First-principles data

LaLuTa2O8 (P2), Hf substituting for Ta (site 2 of 2), 1 in 4; PBEsol; calculated max. energy gap near E_F: 3.914 eV; calculated HOMO-LUMO gap: 0.000 eV
rutile VO2, substitutional H impurity at the O site, 1 in every 16 substituted; r2SCAN; DOS near E_F (about ±0.4 eV): 0.405 states/eV per atom; spin polarization P close to the Fermi level: 99.83 %; total magnetization of the cell: 9 Bohr magnetons; largest single-site spin moment (m_max): 1.147 Bohr magnetons
Mo1 Ta3 W3 (Cm), substitutional Nb impurity at the W site (site 1 of 3), 1 in every 12 substituted; r2SCAN+SOC; DOS near E_F (about ±0.4 eV): 0.681 states/eV per atom
Ag1 Br3 Cl3 K1 Re1 (P1); r2SCAN; volume: 31 Å³/atom
Co8 N1 (Fm-3m); PBEsol+DMFT; max. long-lived d moment (PM state): 1.299 Bohr magnetons; instantaneous d-shell moment (maximum over sites): 1.783 Bohr magnetons
Ni3 V2 (Cmcm); MEAM (force field) (remark: without LO-TO splitting); highest-frequency Γ mode without LO–TO splitting: 359 cm^-1
Ta3Mo (Pmma); PBEsol; formation enthalpy: -0.1 eV/atom
Ge2 Hg1 S2 (R-3m); SCAN+rVV10; hole eff. mass (directional harmonic avg.): 0.443 m_e
C4 Cs1 O4 Rb3 (Amm2); vdW-DF-C09 (remark: doubtful: it includes the strain energy of another functional's geometry); formation enthalpy: -1.0 eV/atom
MgZn3S4 (I-42m), Se substituting for S, 1 in 16; HSE06; calculated HOMO-LUMO gap: 3.540 eV
Mn1 O6 Ra1 Te1 (P312), neutral Ar at an interstitial site, 27-atom supercell, referenced to the pure elements; HSE06 (remark: doubtful: it includes the strain energy of another functional's geometry); ΔE_f: 2.4 eV
Au4 Bi1 Pd4 (I4/mmm), (110) surface plane, thickness t = 12.3 Å; HSE06; workfunction: 5.0 eV
O5 Ti4 (I4/m), substitutional Cd impurity at the Ti site, 1 in every 16 substituted; AM05 (remark: doubtful: it includes the strain energy of another functional's geometry); substitution energy: 4.7 eV
Al1 C2 Mn4 Sn1 (P-6m2), neutral C monovacancy, 32-atom simulation cell; HSE06 (remark: not the ground state); DOS near E_F (about ±0.4 eV): 0.328 states/eV per atom; spin polarization P close to the Fermi level: 1.04 %; total magnetization of the cell: 49.2 Bohr magnetons; largest single-site spin moment (m_max): 3.436 Bohr magnetons
Cu2 Ga4 P2 S3 Se1 (C2); PBEsol; hole eff. mass (directional harmonic avg.): 0.232 m_e; Voigt–Reuss–Hill shear modulus: 40.01 GPa; E_Hill: 103.5 GPa; maximum zone-centre phonon frequency ω_max of the modelled cell: 371.8 cm^-1; mixing energy relative to CuGa2PSe2 and CuGa2PS2 in the I-4m2 structure: 0.630 meV atom⁻¹; VRH Poisson's ratio: 0.293
Al1 Ga1 In2 P4 (Pm), neutral Al monovacancy (site 2 of 2), 32-atom supercell, referenced to the pure elements; PET-MAD-S 1.6 (machine-learned potential) (remark: doubtful: the cell, or its vacuum, may be too small for this result); ΔE_f: 3.8 eV